Calculated properties

Within r2SCAN shifted to the HSE06 gap, tetragonal Sr4PtTi3O12 (P4/m) is found to have an onset of direct absorption at 1 per μm of 3.52 eV, a theoretical onset above band gap of 0.81 eV, an onset of direct absorption at 10 per μm of 4.19 eV, a direct absorption at 589 nm of 0.00 per μm and an efficiency of an ideal solar cell 0.5 μm thick by direct absorption of 1.5 %.
monoclinic CaPmReN4 (P2_1/m) was studied in r2SCAN shifted to the HSE06 gap (remark: 4f levels left out), where its onset of direct absorption at 1 per μm equals 3.53 eV, its theoretical onset above band gap equals 0.47 eV, its onset of direct absorption at 10 per μm equals 3.81 eV, its direct absorption at 589 nm equals 0.00 per μm and its efficiency of an ideal solar cell 0.5 μm thick by direct absorption equals 1.4 %.